Simulation summary

InB2AlN4 (P3m1) | HSE06@PBE | computed direct gap E_g,dir: 1.670 eV
monoclinic YLuSi2O7 (C2, No. 5) | DFT-PBE (remark: doubtful: it includes the strain energy of another functional's geometry) | enthalpy of formation: -3.25 eV/atom
Hf2ZrS3Se3, sheet | DFT (LDA) | conduction band minimum below the vacuum level: 5.35 eV
CsCdClI2 (Pmmm), -1% biaxial strain in the (010) plane | DFT-PBE | computed band gap: 1.66 eV